When a neutral cobalt vacancy (V_Co) in Co₃Sn₇ [Im3̄m] (supercell of 40 atoms, under cobalt-rich conditions) is calculated with r²SCAN, the E_f is 1.06 eV.